Computed values

With PBEsol on HSE06 geometries, we obtain for the Al_Si-Na_i associate in quartz (SiO2) (space group P3221) (charge -1, spin 1/2, about C1 symmetry, nucleus: Si with 4 O at 1.65 to 1.78 Å, with the most spin) (remark: this charge is never the stable one) a spin-up minus spin-down electron count in the atom's Voronoi cell of 0.492 electrons.